Simulation summary

Formula	Symmetry	Case	Theory	Remark	Result
ThGe2	Cmmm	Ba substituting for Th, 10% Ba	PBEsol	-	near-Fermi-level density of states (DOS, window half-width ≈ 0.4 eV) 0.433 states/eV per atom
Li3Al2GaO6	P31m	-	HSE06@PBE	-	calculated direct band gap 3.039 eV
Cu3Zn(11-20) surface	R-3m	5.1 Å thick layer	LDA	-	avg. NN distance rNN 2.417 angstrom; film thickness (nucleus to nucleus) 3.913 angstrom; minimum interatomic distance 2.401 angstrom
Pt2Mo-type VNi2(001) surface	Immm	3.7 Å thick layer	r2SCAN	-	near-Fermi-level density of states (DOS, window half-width ≈ 0.2 eV) 1.906 states/eV per atom
Y2AlSnGe2(100) surface	C2/m	15.6 Å thick layer	AM05	doubtful: it includes the strain energy of another functional's geometry	surface energy per unit area 1.21 J/m2
body-centered cubic K(001) surface	-	15.6 Å thick layer	PBEsol	doubtful: the k-mesh, or the interpolation on it, may be too coarse	near-Fermi-level density of states (DOS, window half-width ≈ 0.2 eV) 0.927 states/eV per atom
Cs2SnI6 double perovskite(111) surface	-	7.0 Å thick layer	HSE06@PBE	-	electron affinity χ 4.96 eV
SnSiO4(010) surface	P21/c	4.6 Å thick layer	PBEsol	-	surface energy per unit area 1.12 J/m2
TaMoC2(100) surface	Imm2	8.8 Å thick layer	vdW-DF2	-	calculated energy gap 0.00 eV
In2Ga2S3Te	Cm	-	HSE06@PBE	-	calculated direct band gap 1.341 eV
InGa2Al2As5	I-4m2	-	PET-OMAD-S (machine-learned potential)	-	elastic stiffness constant C44 43.02 GPa
HfTiC2(11-20) surface	R-3m	9.4 Å thick layer	LDA	-	surface energy per unit area 4.00 J/m2